Simulation summary

Calculations on the tetragonal GeSiC(1 1 0) surface in I4_1md (3.6 Å film) with rev-vdW-DF2 yield a DOS near E_F (about ±0.4 eV) of 0.405 states/eV per atom. Calculations on a two-dimensional structure of orthorhombic Sn2CaO3 in Pnma (1 layer) with rVV10 yield an electron affinity (EA) of 2.85 eV. With vdW-DF-C09, we obtain for chlorine at the fluorine position (ClF) in tetragonal CuSrF4 in I4/mcm (1 in 16) (remark: doubtful: it includes the strain energy of another functional's geometry) a substitution energy E_sub of 1.04 eV. With hybrid DFT (HSE06), we obtain for the trigonal Ni2CoMo2Si4(11-20) surface in P-3m1 (5.6 Å film) a DOS near E_F (about ±0.2 eV) of 0.344 states/eV per atom.